Simulation summary

## TaWO4 (space group Cmmm, no. 65)
PBE results
remark: doubtful: it includes the strain energy of another functional's geometry
formation energy per atom: -2.2 eV atom⁻¹

## Cs2Pb2Br3I3 (space group Pmmm, no. 47), at 1 GPa
r2SCAN results
electron effective mass m*: 0.17 mₑ

## SrSn2Si2 (space group P-3m1, no. 164)
PET-OMat-S (machine-learned potential) results
remark: without LO-TO splitting
highest phonon wavenumber at q = 0 (without LO–TO splitting): 286 cm^-1

## TaWMo2P4 (space group Pmm2, no. 25)
vdW-DF-cx results
DOS within ~0.2 eV of EF: 0.434 states/eV per atom

## zinc-blende InAs (space group F-43m), +2.4% biaxial strain in the (111) plane
r2SCAN+D3(BJ) results
lowest ω_opt(Γ) (< 0 if imaginary): 202.5 cm^-1

## Cd5HgSe6 (space group P-3m1, no. 164)
PET-OMAD-S (machine-learned potential) results
volume per atom: 22 Å^3/atom

## Pt (space group Fm-3m)
PBE results
DOS within ~0.2 eV of EF: 1.893 states/eV per atom
mean Fermi velocity ⟨vF⟩: 4.003 10⁵ m/s
G_VRH: 55.66 GPa
Hill Young's modulus EH: 155.3 GPa
elastic stiffness constant C11: 302.6 GPa
elastic stiffness constant C12: 217.6 GPa
expt.: shear modulus 62 GPa, Young's modulus 165 GPa (298 K), C11 347 GPa (fcc), C12 251 GPa (fcc)

## wurtzite AlN (space group P63mc), -2.4% biaxial strain in the (0001) plane
SevenNet-l3i5 (machine-learned potential) results
strain energy: 17.97 meV atom⁻¹
mean in-plane normal stress in the tension-positive convention: -11.78 GPa